r²SCAN gives gadolinium borate (Pnma, No. 62) a mass density of 6.47 g cm⁻³, an energy relative to competing phases of 36 meV/atom and an energy of cohesion of 7.02 eV/atom.

r2SCAN+rVV10 predicts that TlLaS2 (R-3m, No. 166) has a mass density of 5.86 g cm⁻³, an energy relative to competing phases of 8 meV/atom and an energy of cohesion of 4.92 eV/atom.

r²SCAN gives Zr2C (P-3m1) a mass density of 6.16 g cm⁻³ and an energy of cohesion of 7.02 eV/atom.

r2SCAN+rVV10 gives Sr5Br8Cl2 (P4/n) a mass density of 4.20 g cm⁻³, an energy relative to competing phases of 0 meV/atom and an energy of cohesion of 4.15 eV/atom.